DFT results

crystal  space group  system  theory  result
CaZnGe  P63/mmc  -  BEEF-vdW  volume 22.6 Å³/atom
Rb2AsBr5  I4mm  -  DFT-LDA  formation energy -1.46 eV/atom
PtF$_{2}$Br$_{2}$  #65  -  HSE06+D3(BJ)  electron effective mass 0.62 m_e
LaYPd$_{2}$  #38  -  r²SCAN  resistivity at 300 K 22.7 μΩ cm
CaF2-type nickel disilicide  -  +3% uniaxial strain along [110]  HSE  density of states within about 0.2 eV of the Fermi level 0.234 states/eV per atom; mean Fermi velocity 7.436 10⁵ m/s; energy relative to the unstrained cell 2.713 meV/atom; uniaxial stress, positive in tension 2.747 GPa
HgMg$_{3}$S$_{3}$Te  #160  -  SevenNet-l3i5 (machine-learned potential)  formation energy -0.99 eV/atom
Ba$_{2}$RuH$_{6}$  #225  -  HSE  calculated smallest direct gap 3.447 eV
CaInAlF$_{6}$  #149  -  r²SCAN  lattice constant a 5.573 Å; lattice constant c 5.644 Å; density 3.236 g/cm³; mean distance to the nearest neighbour 1.974 Å; mean distance from F to its nearest neighbour 1.819 Å